Computed values

Sc$_{3}$Sb$_{3}$SeS$_{2}$Te$_{6}$, 2D sheet
functional: DFT-PBEsol
mean nearest-neighbour distance: 2.826 Å
thickness excluding van der Waals radii: 6.738 Å
unit-cell parameter a: 6.973 Å
avg. distance from Se to its 6 NNs: 2.912 Å
avg. distance from S to its 6 NNs: 2.852 Å

orthorhombic WTiO$_{5}$ (100) (Pmn2$_{1}$), 5.7 Å thick film
functional: DFT-PBE
mean nearest-neighbour distance: 1.782 Å
film thickness (nucleus to nucleus): 5.823 Å
minimum interatomic distance: 1.695 Å

cubic AlP (110), 7.7 Å thick film
functional: DFT-PBEsol
mean nearest-neighbour distance: 2.335 Å
film thickness (nucleus to nucleus): 6.202 Å
minimum interatomic distance: 2.326 Å

InCu3O2 (P2), (100) surface, 9.1 Å film
functional: DFT-PBE
mean nearest-neighbour distance: 1.929 Å
film thickness (nucleus to nucleus): 7.542 Å
minimum interatomic distance: 1.819 Å

CsI, (001) film, about 8 Å thick, with Rb for the outermost Cs
functional: DFT-PBEsol
mean nearest-neighbour distance: 3.557 Å
thickness excluding van der Waals radii: 3.663 Å
d$_{NN}$ between a substituted site and the rest of the film: 3.557 Å

monoclinic VScAs$_{2}$Cl$_{2}$ (Pm), 2D sheet, 2-layer slab
functional: PBE+D3(BJ)
mean nearest-neighbour distance: 2.457 Å
thickness excluding van der Waals radii: 11.33 Å
mean interlayer d-spacing: 6.861 Å

monoclinic ordered Hf$_{0.5}$Ti$_{0.5}$NbC$_{2}$ (010) (C2/m), 7.9 Å thick film
functional: DFT-PBEsol
mean nearest-neighbour distance: 2.125 Å
film thickness (nucleus to nucleus): 6.271 Å
minimum interatomic distance: 2.051 Å

ordered FeSe$_{0.75}$S$_{0.25}$, 2D sheet
functional: DFT-PBEsol
remark: doubtful
mean nearest-neighbour distance: 2.189 Å
thickness excluding van der Waals radii: 2.767 Å
unit-cell parameter a: 5.097 Å
avg. distance from S to its 4 NNs: 2.134 Å
avg. distance from Se to its 4 NNs: 2.279 Å

trigonal ScInO$_{3}$ (11$\bar{2}$0) (P3m1), 10.1 Å thick film
functional: DFT-r2SCAN
mean nearest-neighbour distance: 2.060 Å
film thickness (nucleus to nucleus): 8.784 Å
minimum interatomic distance: 1.901 Å

rhombohedral ordered Sn$_{0.5}$Ge$_{0.5}$Se$_{0.5}$Te$_{0.5}$ (11$\bar{2}$0) (R3m), 8.5 Å thick film
functional: DFT-PBE
mean nearest-neighbour distance: 2.716 Å
film thickness (nucleus to nucleus): 6.539 Å
minimum interatomic distance: 2.633 Å

Bi2Sb2SeTe5 (Pm), sheet, 2 layers
functional: PBE+D3(BJ)
mean nearest-neighbour distance: 2.984 Å
thickness excluding van der Waals radii: 17.55 Å
mean interlayer d-spacing: 10.04 Å

1T-PtSe$_{2}$, 2D sheet, 4-layer slab
functional: PBE+D3(BJ)
mean nearest-neighbour distance: 2.522 Å
thickness excluding van der Waals radii: 17.23 Å
mean interlayer d-spacing: 4.878 Å

GeSiO4 (Pmn21), (100) surface, 5.6 Å film
functional: DFT-PBEsol
mean nearest-neighbour distance: 1.725 Å
film thickness (nucleus to nucleus): 5.950 Å
minimum interatomic distance: 1.680 Å

TiCrN2 (P4/mmm), (110) surface, 6.2 Å film
functional: DFT-PBEsol
mean nearest-neighbour distance: 2.042 Å
film thickness (nucleus to nucleus): 4.261 Å
minimum interatomic distance: 1.965 Å

rutile WO$_{2}$ (100), 9.9 Å thick film
functional: DFT-PBEsol
mean nearest-neighbour distance: 1.937 Å
film thickness (nucleus to nucleus): 10.06 Å
minimum interatomic distance: 1.882 Å

Ge2CO2 (I-4m2), sheet, 3 layers
functional: r2SCAN+D3(BJ)
mean nearest-neighbour distance: 1.830 Å
thickness excluding van der Waals radii: 16.30 Å
mean interlayer d-spacing: 6.090 Å

SnSiC2 (P63mc), (11-20) surface, 5.0 Å film
functional: DFT-PBE
mean nearest-neighbour distance: 1.851 Å
film thickness (nucleus to nucleus): 3.655 Å
minimum interatomic distance: 1.631 Å

NaCl-type TlI (001), 10.7 Å thick film
functional: DFT-PBE
mean nearest-neighbour distance: 3.478 Å
film thickness (nucleus to nucleus): 7.017 Å
minimum interatomic distance: 3.448 Å

tetragonal PtIr$_{4}$ (110) (I4/m), 4.3 Å thick film
functional: DFT-PBEsol
mean nearest-neighbour distance: 2.588 Å
film thickness (nucleus to nucleus): 3.065 Å
minimum interatomic distance: 2.582 Å

orthorhombic RbCsSiBrI$_{5}$ (010) (Imm2), 15.9 Å thick film
functional: DFT-PBEsol
mean nearest-neighbour distance: 2.865 Å
film thickness (nucleus to nucleus): 15.54 Å
minimum interatomic distance: 2.408 Å

orthorhombic ZrHf$_{2}$CN$_{2}$ (010) (Imm2), 4.5 Å thick film
functional: DFT-PBEsol
mean nearest-neighbour distance: 2.191 Å
film thickness (nucleus to nucleus): 2.364 Å
minimum interatomic distance: 2.159 Å

orthorhombic MoW$_{2}$Si$_{6}$ (100) (Fmmm), 6.8 Å thick film
functional: DFT-r2SCAN
mean nearest-neighbour distance: 2.535 Å
film thickness (nucleus to nucleus): 4.585 Å
minimum interatomic distance: 2.514 Å

rhombohedral B$_{2}$NP (11$\bar{2}$0) (R3m), 7.2 Å thick film
functional: DFT-PBEsol
mean nearest-neighbour distance: 1.630 Å
film thickness (nucleus to nucleus): 6.611 Å
minimum interatomic distance: 1.475 Å

Hg2ZnSeTe2 (Imm2), (100) surface, 8.8 Å film
functional: DFT-PBEsol
mean nearest-neighbour distance: 2.605 Å
film thickness (nucleus to nucleus): 7.054 Å
minimum interatomic distance: 2.392 Å

L12 TiCo3 (Pm-3m), (111) surface, 6.1 Å film
functional: DFT-PBEsol
mean nearest-neighbour distance: 2.472 Å
film thickness (nucleus to nucleus): 4.038 Å
minimum interatomic distance: 2.469 Å

MnP-type IrSi (001) (Pnma), 12.6 Å thick film
functional: DFT-PBE
mean nearest-neighbour distance: 2.406 Å
film thickness (nucleus to nucleus): 11.39 Å
minimum interatomic distance: 2.391 Å

Sc3Cd (P63/mmc), (0001) surface, 7.8 Å film
functional: DFT-PBE
mean nearest-neighbour distance: 3.144 Å
film thickness (nucleus to nucleus): 5.253 Å
minimum interatomic distance: 3.118 Å

monoclinic NiP$_{2}$SnSe$_{6}$ (C2), 2D sheet, 1L
functional: rev-vdW-DF2
mean nearest-neighbour distance: 2.351 Å
thickness excluding van der Waals radii: 3.436 Å
unit-cell parameter a: 6.495 Å

rhombohedral CrCuSe$_{2}$ (11$\bar{2}$0) (R3m), 3.6 Å thick film
functional: DFT (LDA)
mean nearest-neighbour distance: 2.327 Å
film thickness (nucleus to nucleus): 2.401 Å
minimum interatomic distance: 2.318 Å

tetragonal OsO$_{2}$ (100) (P4$_{2}$/mnm), 11.2 Å thick film
functional: DFT-PBEsol
mean nearest-neighbour distance: 1.943 Å
film thickness (nucleus to nucleus): 10.98 Å
minimum interatomic distance: 1.927 Å

ordered InP$_{0.5}$Sb$_{0.5}$, thin (11$\bar{2}$0)-oriented layer, ~9 Å slab cut parallel to {110} of the cubic parent structure, with Bi occupying the outermost Sb sites
functional: DFT-PBE
mean nearest-neighbour distance: 2.644 Å
thickness excluding van der Waals radii: 7.972 Å
d$_{NN}$ between a substituted site and the rest of the film: 2.902 Å

α-Cr (001), 9.9 Å thick film
functional: DFT-PBEsol
remark: doubtful
mean nearest-neighbour distance: 2.383 Å
film thickness (nucleus to nucleus): 8.175 Å
minimum interatomic distance: 2.348 Å